DFT results

## PbLi2GeTe3Se (#8)
MACE-MPA-0 (machine-learned potential) results
Debye temperature (elastic): 131.2 K

## SrGeN2 (#122)
DFT-r2SCAN results
Debye temperature (elastic): 461.7 K

## CaYCu2Ga4 (Amm2)
DFT-PBEsol results
Debye temperature (elastic): 362.7 K

## BeNaP (#129)
DFT (LDA) results
Debye temperature (elastic): 560.0 K

## LuSbO3 (#160)
DFT-PBEsol results
Debye temperature (elastic): 261.2 K

## ScKTe2 (#194)
DFT-PBEsol results
Debye temperature (elastic): 217.2 K

## NbIO4F2 (P1)
r²SCAN+D3(BJ) results
Debye temperature (elastic): 308.4 K

## TiGeSi2O8 (#71)
rigid-ion Morse (force field) results
Debye temperature (elastic): 851.7 K